Task: estimate the DFT (PBEsol) result for Ba5 C6 Y1 (C2/m) (P = 2 GPa).
Answer: change in cell volume -3.811 %

Q: What does PET-OMat-S (machine-learned potential) give for Co2 Li1 Sc4 (R3̄m)?
A: The cell volume per atom is 18.0 Å³ per atom.

Task: estimate the hybrid DFT (HSE06) result for Ba1 Ca4 O6 Sr1 (C2/m).
Answer: calculated bandgap energy 4.40 eV

Q: What does PBEsol+DMFT give for C1 Se2 Ti6 (C2/m)?
A: The largest local d moment surviving at long times in the paramagnet is 0.189 μ_B, the maximum instantaneous local moment of a d shell is 1.665 μ_B and the m*/m_band is 1.198.

Q: What does MACE-MPA-0 (machine-learned potential) give for Au3 Ti1 (Pm3̄m)?
A: The formation energy per atom is -0.12 eV per atom.

Q: What does r²SCAN+D3(BJ)-ATM give for C₁₆H₄Cl₄N₄ (P1̄) (+1% (010) biaxial strain)?
A: The strain-induced change in total energy is 0.072 meV atom⁻¹ and the mean in-plane stress σ_∥ (positive = tensile) is 0.094 GPa.

Task: estimate the optB88-vdW result for CaLaN (P4/nmm) (remark: without LO-TO splitting).
Answer: highest phonon wavenumber at q = 0 (without LO–TO splitting) 408 cm-1

Task: estimate the DFT (PBEsol) result for Pd1 Y1 (Cmcm).
Answer: cell volume per atom 21.6 Å³ per atom

Task: estimate the DFT (PBEsol) result for Ti3Rh6Fe2Co (C2/m).
Answer: cell volume per atom 13.1 Å³ per atom

Q: What does DFT (r2SCAN) give for Mg1 Pb1 Se1 Te1 (Pmn2₁)?
A: The calculated lowest direct bandgap is 1.837 eV.

Q: What does DFT-LDA give for ordered Cd₀.₇₅Zn₀.₂₅Se (R3m)?
A: The incompressibility is 66 GPa.

Q: What does PET-OMat-S (machine-learned potential) give for Cu1 Ru1 Sc1 Sn1 (F4̄3m)?
A: The lowest q = 0 optical phonon frequency ν_opt (minus sign if imaginary) is 104.6 cm-1.

Q: What does DD-RSH-CAM give for Cl1 H3 Sn1 (Cmc2₁)?
A: The calculated lowest direct bandgap is 7.727 eV.

Q: What does PET-MAD-S 1.6 (machine-learned potential) give for hexagonal strontium nickelate (P6₃/mmc) (+0.8% (112̄0) biaxial strain)?
A: The cell volume per atom is 12.1 Å³ per atom.

Q: What does MN12-SX give for Co2 Mg1 Ta1 (Fm3̄m) (in the unit cell of MgTaIr₂)?
A: The density of states within about 0.2 eV of the Fermi energy is 0.511 states/eV per atom, the spin polarisation near the Fermi level is 10.33 % and the maximum site-projected spin moment is 1.740 μ_B.

Q: What does rSCAN give for antiperovskite Co₃CuN?
A: The magnetic moment is 0.99 μB per atom.